First-principles data

Crystal, Symmetry, Case, Functional, "d_min(P–As), q = 0 [Å]", "off-center distance of the P dopant, charge state 0 [Å]"
gallium aluminum arsenide Ga7AlAs8, F-43m, "P_Ga center, chemically ordered alloy, 4a site, 4 As neighbors, mean bond length 2.46 Å", HSE, 2.43, 0.19